1. single Sn-for-Ti substitution 5.1 Å under the mixed Si–Ti termination of TiSi(210), lattice parameters b < c < a: rev-vdW-DF2 height of Sn relative to the top atomic plane of the clean surface -5.15 angstrom, Sn displacement from the ideal lattice site 0.17 angstrom, minimum Sn–Si interatomic distance 2.59 angstrom, minimum Sn–Ti interatomic distance 3.09 angstrom, Bader effective charge of Sn 0.27 e, greatest distance moved by a host atom 0.20 angstrom
2. HZO (space group #7), Ga_Hf-N_O associate, polar orthorhombic, layer-by-layer Hf/Zr ordering on (001), defect charge +2, O site (nearest neighbors: 2 Hf at 2.12–2.24 Å, 2 Zr at 2.15–2.26 Å): r2SCAN (remark: such values missed their lab check, which had only other elements) initial-state Zr 3d BE shift vs. pristine bulk (one atom, 2.9 Å from defect center) 0.28 eV, initial-state Hf 4f BE shift vs. pristine bulk (one atom, 3.1 Å from defect center) 0.20 eV, initial-state Zr 3d BE shift vs. pristine bulk (one atom, 3.3 Å from defect center) 0.10 eV, initial-state Zr 3d BE shift vs. pristine bulk (one atom, 3.6 Å from defect center) 0.33 eV, initial-state Zr 3d BE shift vs. pristine bulk (one atom, 3.7 Å from defect center) 0.69 eV, initial-state Zr 3d BE shift vs. pristine bulk (one atom, 5.5 Å from defect center) 0.53 eV
3. HfO2 (space group Pca21), Si on Hf's site next to a vacancy of O, charge -1, spin 1/2, on the O site with 3 Hf at a mean 2.10 Å, about C1 symmetry, nucleus: O with 1 Si at 1.75 Å and 2 Hf at 2.08 to 2.24 Å, 1.75 Å from the atom with the most spin: HSE06 (remark: the electron may be partly the host's own) isotropic ¹⁷O HFCC -16.5 MHz, anisotropic ¹⁷O hyperfine coupling constant b (A∥ = a + 2b) -5.57 MHz, Voronoi atomic spin population ρ 0.037 electrons, s-orbital spin population in the atom's PAW sphere 0.002 electrons, p-projected spin magnetization within the atom's PAW sphere 0.020 electrons
4. gas-phase reaction Mo(MeCp)(CO)(NO) + SiH(OSiH3)3 → MoH(Si(OSiH3)3)(MeCp)(CO)(NO), second reactant: a molecular model of a hydride; surface modeled: silica: ωB97X-D3(BJ) (remark: the bond is only partly broken in the product) H–Si distance in the product (broken bond) 1.87 angstrom, Mayer's bond order for the ruptured hydrogen-silicon bond in the reaction product 0.29, length of the newly formed Mo–H bond in the product 1.73 angstrom, BO_Mayer(Mo–H) of the new bond in the product 0.62, length of the newly formed Mo–Si bond in the product 2.44 angstrom, BO_Mayer(Mo–Si) of the new bond in the product 0.77
5. antipolar o-HfO2 (Pbca) doped with 3.12 cat.% Y and with H on 1.56% of the anion sites, fully relaxed Hf31YO63H supercell, one special quasi-random structure: r2SCAN (remark: not checked against measurements) shortest cell edge in the pseudocubic setting 5.014 angstrom, intermediate axis length of the pseudocubic unit cell 5.073 angstrom, longest pseudocubic lattice constant 5.233 angstrom
6. amorphous InGaZnO4 of low density (4.75 g/cm³), O atom (neighbours Ga at 1.86 Å (which has 4 O), In at 2.11 Å (5 O), In at 2.14 Å (4 O)), defect-free, quenched sample 7, 1 eV broadening, energy scale calibrated to ZnO's measured peak: r2SCAN with half a core hole (remark: not checked against measurements; a learned potential made the glass) maximum cross-section σ_max of the 1st of 2 O K-edge absorption peaks 0.86 Mb, absolute height of the 2nd of 2 peaks in the oxygen K-edge absorption spectrum 1.16 Mb
7. diamond-cubic Ge (space group Fd-3m), Cd on Ge's site, at the measured lattice, charge -1, spin 1/2, about Cs symmetry, nucleus: Ge with 4 Ge at 2.44 to 2.45 Å, 3.92 Å from the atom with the most spin: HSE06 (remark: probably depends on the cell's size; sensitive to the k-mesh) Voronoi atomic spin population ρ 0.026 electrons, s-orbital spin population in the atom's PAW sphere 0.001 electrons, p-projected spin magnetization within the atom's PAW sphere 0.015 electrons, integrated d spin density inside the atomic PAW sphere 0.001 electrons
8. hydroxylated α-Al2O3(1-102), with 4.1 terminal OH and 4.1 bridging OH per nm², O atom (bonded to H and C, and to Al of the surface; accepting an H bond from O, donating an H bond to O) of intact adsorbed MeOH, coverage 0.82 per nm²: r2SCAN on r2SCAN+rVV10 geometries ground-state QTAIM charge of O -1.34 e, final-state Bader charge of O, including the core-hole charge -0.80 e, increase in the adsorbate's Bader electron population with the core hole (an overestimate of the charge transfer) 0.18
9. reaction NiCl2* + SiI3* → NiCl* + SiClI3* on Ni/Si-terminated NiSi(010) (axes b < a < c): harmonic transition-state theory on rev-vdW-DF2 (remark: this method missed its lab check on barriers; an adsorbate has partly split; a reactant or product has no intact minimum; further bonds break past the saddle) log10 k_fwd (s⁻¹ per site, unit coverages) at 200 °C 9.7, log10 k_fwd (s⁻¹ per site, unit coverages) at 300 °C 10.2, log10 k_fwd (s⁻¹ per site, unit coverages) at 400 °C 10.5
10. additional N atom in a-Ti37Al27C36, energetically preferred site at half saturation, equilibrated with an ideal N2 gas reservoir, averaged over cells: PBEsol on rescaled r2SCAN geometries (remark: not checked against measurements; the glass itself settled at a site, which makes this unsure; a cell of the glass isn't fully settled; a most stable site has a host atom moved to another place, and a lower one may have been missed; a learned potential made the glass) gas pressure at 25 °C as log₁₀(p/bar) -73.5, gas pressure at 100 °C as log₁₀(p/bar) -56.9, gas pressure at 400 °C as log₁₀(p/bar) -27.6
11. initially adsorbate-free TiN(100) slab with Cl added at an areal density of 11.2 nm⁻², recoil ejection of TiCl from the surface, outward normal recoil direction for the entire TiCl unit, held by 1 Ti-N and 4 Ti-Cl bonds to the surface, Ti 2.28 Å below the uppermost atom, 0.71 nm² slab at 0 K: r2SCAN molecular dynamics (remark: not checked against measurements) estimated residual outward kinetic energy of TiCl after escape, for a recoil energy of 9.235 eV 0.44 eV, estimated residual outward kinetic energy of TiCl after escape, for a recoil energy of 11.92 eV 3.46 eV
12. wurtzite gallium nitride (space group #186), Mn_Ga-P_N associate, charge +2, spin 1, about C3v symmetry, nucleus: Ga with 4 N at 1.91 to 2.02 Å, 2.96 Å from the atom with the most spin, mean of 3 alike: PBEsol on HSE06 geometries ⁶⁹Ga quadrupolar coupling constant CQ 27.5 MHz, Voronoi atomic spin population ρ 0.011 electrons